First-principles data

Ge3Si (P3m1), Sn substituting for Ge (site 5 of 9), 1 in 27 by PBEsol → a-axis lattice constant 3.975 angstrom, lattice parameter c 19.68 angstrom, mean distance between the dopant and its 4 nearest neighbours 2.573 angstrom, change in cell volume per atom 1.307 %
In2HgSe4 (C2) by r2SCAN → hole effective mass (harmonic mean over directions) 0.270 m0
W2NbSi6 (Fmmm) by PET-OMAD-S (machine-learned potential) → lowest q = 0 optical phonon frequency ν_opt (minus sign if imaginary) 134.9 1/cm
cubic SrF2, (311) surface plane, film thickness 10.6 Å by PW91 → valence band maximum below the vacuum level 6.99 eV [experiment: SrF2 (Fm-3m): ionisation energy 10.96 eV (printed as work function, counted from valence band top)]
SiO2 (P21), (100) surface, 13.0 Å film by r2SCAN → electron affinity 4.53 eV [experiment: SiO2 (amorphous): electron affinity 0.9 eV (300 K, approximate)]
MoTaS4 (P-6m2), neutral S_Mo, pure-element reservoirs, 24-atom supercell by r2SCAN (remark: doubtful: it includes the strain energy of another functional's geometry) → defect formation energy 6.10 eV
TiHfZr2Ge4Si4 (C2) by vdW-DF-C09 (remark: doubtful: it includes the strain energy of another functional's geometry) → heat of formation -0.56 eV atom⁻¹
PtRuMn2P2 (Pmn2_1) by PBEsol → mean density of states in a window of roughly ±0.4 eV centred on EF 0.445 states/eV per atom, spin polarization near EF -21.93 %, GH 69.31 GPa, E_Hill 186.8 GPa, largest local spin magnetic moment μ_spin 2.934 μB